* ZB ZnS(110) at a coverage of 1 H2S per top-layer Zn (2/3 as H2S*, 1/3 as SH* + H*), gain peak (mostly the S-H stretch of weakly hydrogen-bonded SH2 bonded to Zn; the lower in wavenumber of 2 such) in the infrared difference spectrum (after less before, reacting groups only, field normal to the surface, 20 cm-1 line width) of the step S-H* + MoO2Cl2 → S-MoO2Cl* + HCl, supercell cross-section 1.2 nm²: r²SCAN+rVV10 (remark: not checked against measurements; the product may have lower forms) gain in integrated IR intensity per cell, taken as that of one line of matching height 8.1 km/mol
* hydroxylated alpha-Al2O3 (0001) carrying 15.3 × 10¹⁴ bridging OH/cm², gain peak (mostly the O-C stretch of CH3 bonded to O) in the infrared difference spectrum (after less before, reacting groups only, field normal to the surface, 20 cm-1 line width) of the step O-H* + SiPh(OMe)3 → O-SiPh(OMe)2* + MeOH, supercell cross-section 1.4 nm²: r²SCAN+rVV10 (remark: not checked against measurements; the product may have lower forms) gain in integrated IR intensity per cell, taken as that of one line of matching height 67 km/mol
* clean (-111) surface of HfO2 in the monoclinic phase, gain peak (mostly the rock of CH3 bonded to N; the lower in wavenumber of 2 such) in the infrared difference spectrum (after less before, reacting groups only, field normal to the surface, 20 cm-1 line width) of the step SiMe2(NMe2)2 → SiMe2(NMe2)* + NMe2*, supercell cross-section 1.3 nm²: r²SCAN+rVV10 (remark: not checked against measurements; the product may have lower forms) gain in integrated IR intensity per cell, taken as that of one line of matching height 1.3 km/mol